Computed values

- short-circuited SrRuO$_3$/PbTiO$_3$/SrRuO$_3$ (001) capacitor with a tetragonal P4mm film and RuO$_2$-terminated electrodes, monodomain ferroelectric of 17 cation planes with PbO terminations, biaxially strained by -2%, cubic-perovskite-type SrRuO$_3$ epitaxially strained to it, atomically sharp interfaces: r2SCAN+rVV10 (remark: not checked against measurements) relative change in out-of-plane lattice spacing from bulk to film center at the same in-plane lattice -2.6 %, avg. out-of-plane polar cation–anion offset (bulk) 0.54 Å
- a shorted capacitor of tetragonal (P4mm) BaTiO3 (001) between RuO2-ended SrRuO3(001) electrodes, 25 cation planes thick, ending in BaO, cubic perovskite SrRuO3 strained to fit the film, abrupt single-domain model: r2SCAN+rVV10 (remark: not checked against measurements) relative change in out-of-plane lattice spacing from bulk to film center at the same in-plane lattice -0.7 %, avg. out-of-plane polar cation–anion offset (bulk) 0.14 Å